Calculated properties

Calculations on LiTlTe (P4/nmm) with r2SCAN+rVV10 yield a density of 6.66 g/cm³, a formation energy with respect to competing phases of 29 meV/atom and an E_coh of 2.89 eV/atom.